First-principles data

compound	symmetry	system	theory	result
Hf<sub>5</sub>Te<sub>4</sub>	I4/m, no. 87	-	r2SCAN+rVV10	density ρ 10.86 g/cc; energy relative to competing phases 10 meV/atom; cohesive energy (E<sub>coh</sub>) 5.57 eV per atom; DOS at the Fermi level 0.57 per eV per atom
Mg<sub>2</sub>HgZnS<sub>4</sub>	I-42m, no. 121	-	r2SCAN meta-GGA	density ρ 4.07 g/cc; energy relative to competing phases 29 meV/atom; cohesive energy (E<sub>coh</sub>) 3.26 eV per atom
AgZnInTe3	Cm	-	r2SCAN+rVV10	density ρ 5.87 g/cc; energy relative to competing phases 14 meV/atom; cohesive energy (E<sub>coh</sub>) 2.86 eV per atom
Ba<sub>3</sub>P<sub>6</sub>O<sub>6</sub>N<sub>8</sub>	P-3, no. 147	-	r2SCAN+rVV10	density ρ 4.50 g/cc; energy relative to competing phases -78 meV/atom; cohesive energy (E<sub>coh</sub>) 5.49 eV per atom
TaRu<sub>3</sub>	P-6m2, no. 187	-	revTPSS	density ρ 13.91 g/cc; DOS at the Fermi level 1.01 per eV per atom
Hg<sub>2</sub>BiI	P-4m2, no. 115	treated as non-magnetic	r2SCAN+rVV10	density ρ 7.77 g/cc; cohesive energy (E<sub>coh</sub>) 1.37 eV per atom; DOS at the Fermi level 0.022 per eV per atom
Eu<sub>3</sub>Au	Pnma, no. 62	-	r2SCAN meta-GGA	density ρ 7.89 g/cc; energy relative to competing phases -6 meV/atom; cohesive energy (E<sub>coh</sub>) 2.98 eV per atom; DOS at the Fermi level 1.05 per eV per atom
HfTa<sub>3</sub>Ga<sub>2</sub>	Fmm2, no. 42	-	r2SCAN meta-GGA	density ρ 13.77 g/cc; energy relative to competing phases 21 meV/atom; cohesive energy (E<sub>coh</sub>) 6.34 eV per atom; DOS at the Fermi level 0.51 per eV per atom